First-principles data

r2SCAN + transition-state theory predicts that interstitial hydrogen in amorphous indium gallium zinc oxide (In:Ga:Zn = 1:3:2) (168-atom supercell, sample 1) (remark: a learned potential made the glass; the activation energy is too high, to judge by measurements) has a log₁₀ D_eff (cm² s⁻¹) at 100 °C, accounting for trapping in charge state -1, with the Fermi level at the conduction-band minimum of -18.7, a log₁₀ D_eff (cm² s⁻¹) at 200 °C, accounting for trapping in charge state -1, with the Fermi level at the conduction-band minimum of -15.1 and a log₁₀ D_eff (cm² s⁻¹) at 300 °C, accounting for trapping in charge state -1, with the Fermi level at the conduction-band minimum of -12.7.

TASK predicts that interstitial H near the orthorhombic Hf0.5Zr0.5O2(100)/amorphous SiO2 interface (o-Hf0.5Zr0.5O2, d = 2.3 Å from interface 1, coordinated by 1 O for q = +1 and by 1 Si for q = -1) (remark: one site in one model; the H stays a proton, with its electrons on the stack's own atoms; its depth differs with its charge; the same calculation in HSE06 missed its lab check) has an effective U for charge state 0 of -4.16 eV.